Simulation summary

| crystal | symmetry | system | theory | remark | result |
|---|---|---|---|---|---|
| HfZrO4 | Pc | Mg on Hf's site, net spin 0 μB at charge 0 and 1 μB at charge -1 | r²SCAN | the same atoms are lower as another defect; one charge is never the lowest (negative U); one vibration describes it poorly; from an extrapolated curve; such values missed their lab check | electron–phonon coupling strength (Huang–Rhys factor) in charge state 0, from the geometry of charge state -1 28; electron–phonon coupling strength (Huang–Rhys factor) in charge state -1, from the geometry of charge state 0 120 |
| hydroxylated m-ZrO2(-111) slab carrying 4.5 bridging OH per nm² | - | reaction [C2H5O]* + HfCl4 → Cl* + [C2H5O]HfCl3* at a full inhibitor layer of ethanol (bound by EtOH + OH* → C2H5O* + H2O; 4.5 per nm²), lateral cell area: 1.33 nm² | rev-vdW-DF2//r2SCAN+rVV10 | not checked against measurements; other bonds change too; the separated products may be too high | ΔE, separated reactants → separated products -0.27 eV |
| Σ31 (651)[-111] symmetric tilt grain boundary in CsCl-type RhAl | - | - | GGA-PBEsol | not checked against measurements | GBE (grain boundary energy) 1.362 J m⁻² |
| HCHO_ads → CH2_ads + O_ads on aluminum-terminated Al3Ti(110) | - | - | harmonic transition-state theory on optB88-vdW//rev-vdW-DF2 | the same calculation in rev-vdW-DF2 missed its lab check on barriers | log10 of the forward rate coefficient in s⁻¹ at 200 °C 9.3; log10 of the forward rate coefficient in s⁻¹ at 300 °C 10.0; log10 of the forward rate coefficient in s⁻¹ at 400 °C 10.5; log10 of the reverse reaction rate per site in s⁻¹ at unit coverages and 300 °C -7.1; log10 of the reactive sticking coefficient at 300 °C 0.0 |
| B_Ga at the 180° domain wall parallel to (10-10) in hexagonal wurtzite GaN | - | zigzag IDB*, defect charge 0 e, 1 defect/99 Å² of domain wall, wall constrained to stay flat while moving | PBEsol on r2SCAN+rVV10 geometries | not checked against measurements | domain-wall step barrier through the defect, easier direction 3.085 eV; ΔE‡ of the domain-wall step through the defect, harder direction 3.095 eV; E_a for domain-wall motion past the defect (overall, easy direction) 3.476 eV; overall energy barrier for the domain wall to pass the defect, harder direction 3.476 eV; DW migration barrier, defect-free, same wall area 3.305 eV |
| clean Mo(110) | - | reaction AlMe2(OiPr) → AlMe(OiPr)* + Me* (AlMe2(OiPr) = isopropoxodimethylaluminium), lateral cell area: 1.12 nm² | r2SCAN+rVV10 | not checked against measurements | reaction energy from the separated reactants to the adsorbed products, with the surface annealed -3.42 eV |
| a rearranged form of amorphous InGaZnO4 with OH, after replacing 0.9 OH per nm² by F | - | 1.16 nm² cell | r2SCAN+rVV10 | from a provisional projection; one patch of a glass that a learned potential made | mean ICOHP in the starting surface of the gallium–oxygen back bonds that remain intact, surface Ga subsequently bonded to 1 added F -6.12 eV; post-modification mean ICOHP of surviving back bonds to O at surface Ga bonded to 1 added F -6.27 eV |
| gas-phase reaction Mg(mmp)2 → Mg(mmp) + mmp | - | mmp: 1-methoxy-2-methyl-2-propoxo | ωB97M-V//PBE0-D3(BJ) | not checked against measurements | BDE_298 495.7 kJ mol⁻¹; Gibbs energy change on reaction at 298 K and 1 bar 431 kJ mol⁻¹; Gibbs energy change on reaction at 500 K and 1 bar 385 kJ mol⁻¹; Gibbs energy change on reaction at 700 K and 1 bar 338 kJ mol⁻¹ |